First-principles data

PBEsol gives ordered Ba0.5Sr0.5TaO3 [No. 123] (+0.8% strain applied along the [100] axis) (remark: doubtful: the k-mesh, or the interpolation on it, may be too coarse) a density of states at the Fermi level of 0.234 states/eV per atom.